NbSnTe2SSe (Pm, #6) by HSE03 → density of states within about 0.4 eV of the Fermi energy 0.290 states/eV per atom
calcium iridium aluminum silicide (CaIrAl4Si2) (P4/mmm, #123), Ta_Ca defect, on 1 of 4 sublattice sites by r²SCAN+SOC → energy of substitution 4.5 eV
Ca2Ni2Ga3 (C2/m), (100) surface, 13.4 Å film by SevenNet-0 (machine-learned potential) → surface energy σ 0.7 J/m²
RhPt8Al2 (C2/m) by PET-OMat-S (machine-learned potential) → lowest zone-center optical phonon frequency (negative if imaginary) 63.42 1/cm
ScGeTe, slab model of the (100) surface, around 10 Å in thickness, indices relative to the ordered structure's axes by r2SCAN meta-GGA → electron work function 4.5 eV
(101)-oriented intermetallic NbV5W4 surface (P4/mmm, #123), t_film = 12.0 Å by BLYP (remark: doubtful: it includes the strain energy of another functional's geometry) → surface energy σ 2.6 J/m²
CuAl2-type Ta2Ni (I4/mcm, #140), Ge_Ni defect, Ge doping level: 12.5% by TASK → density of states within about 0.4 eV of the Fermi energy 0.748 states/eV per atom
hafnium chromium nitride (Hf4CrN3) (P6_3/mmc, #194), Ti_Hf defect (3-fold site), Ti doping level: 12.5% by PBEsol+DMFT → maximum long-time d-shell magnetic moment in the paramagnetic phase 3.543 μB, largest instantaneous d-shell magnetic moment 3.820 μB
(110)-oriented intermetallic Au5In surface (P2/m, #10), t_film = 5.7 Å by WC (remark: doubtful: it includes the strain energy of another functional's geometry) → surface energy σ 1.2 J/m²
Mo2S2SeTe (Cm, #8), 2D sheet, 2-layer-thick film by rev-vdW-DF2 (remark: doubtful) → ionization potential (IP) 5.8 eV
CaSb (P63/mmc), neutral Ca-on-Sb antisite, 32-atom cell, Sb-rich by DFT-LDA (remark: doubtful: it includes the strain energy of another functional's geometry) → formation energy E_f 2.3 eV
scandium copper indium oxide (ScCu2InO4) (C2/m, #12), Sr_Sc defect, on 1 of 4 sublattice sites by GGA-PBEsol → total spin moment ms of the cell 1 μB, largest local spin magnetic moment μ_spin 0.130 μB
Au8Ga3Sn2 (C2/m), Ge substituting for Ga (8-fold site), 1 in 6 by r2SCAN meta-GGA → density of states within about 0.4 eV of the Fermi energy 0.298 states/eV per atom
tetragonal InTe, vanadium substituting for In (4-fold site), on 1 of 16 sublattice sites by PBEsol+DMFT → maximum long-time d-shell magnetic moment in the paramagnetic phase 2.404 μB, largest instantaneous d-shell magnetic moment 2.721 μB
(010)-oriented Sn2BiSbTe5 surface (Cm, #8), t_film = 6.2 Å by GGA-PBEsol → theoretical band gap 0.5 eV
Na3FeSiCO7 (P21/m) by r2SCAN meta-GGA (remark: not the ground state) → crystal density 3.075 g/cm^3, mean nearest-neighbor separation 1.698 Å, cell parameter a 5.138 Å, unit-cell parameter b 6.514 Å, length of lattice vector c 8.936 Å, conventional unit cell angle β 90.19 °
(010)-oriented intermetallic MoPd5 surface (Cmmm, #65), t_film = 5.8 Å by GGA-PBEsol → density of states within about 0.2 eV of the Fermi energy 1.105 states/eV per atom
scandium indium gallium nitride (Sc2In2Ga3N7) (Cm, #8) by TPSS → average electron effective mass 0.17 m_e
manganese iron fluoride (MnFe2F8) (I-42m, #121), (101) surface plane, t_film = 8.7 Å by HSE06 hybrid DFT (remark: not the ground state) → theoretical band gap 2.7 eV
intermetallic TaSn2 (I4/mcm, #140), Ta_Sn (q = 0) defect, cell size N_atoms = 24 by r2SCAN meta-GGA → density of states within about 0.4 eV of the Fermi energy 0.451 states/eV per atom
(100)-oriented Pd8SbTe2 surface (C2/m, #12), t_film = 21.4 Å by optPBE-vdW (remark: doubtful: it includes the strain energy of another functional's geometry) → surface energy σ 0.6 J/m²
Cs2Li2TiO4 (P-1), As substituting for O (site 2 of 4), 1 in 16 by GGA-PBEsol → energy of substitution 5.3 eV
WMoSe3Te (P-3m1, #164), I_Te defect, on 1 of 8 sublattice sites by r²SCAN+D3(BJ) → theoretical energy separation between the highest filled and lowest empty states 0.000 eV
manganese tungsten oxide (Mn3WO6) (R-3, #148), O_i (q = 0) defect, cell size N_atoms = 40 by HSE12 (remark: not the ground state) → theoretical largest energy gap near the Fermi level 2.927 eV, theoretical energy separation between the highest filled and lowest empty states 2.927 eV, total spin moment ms of the cell 58 μB, largest local spin magnetic moment μ_spin 4.416 μB